formula  space group  system  method  DOS within ~0.4 eV of EF [states/eV per atom]
Zr₅NbCN₅  P4/mmm  -  r2SCAN+SOC  0.278
FeAl₅  P2₁/m  neutral Vac_Al (site 3 of 4), 36 atoms per supercell  HSE  0.250
SrMg₆Ga₂  P4/mmm  neutral Vac_Sr, 36 atoms per supercell  rev-vdW-DF2  0.432
Sc₂NiGa  P4/mmm  neutral Vac_Ni, 32 atoms per supercell  HSE  0.423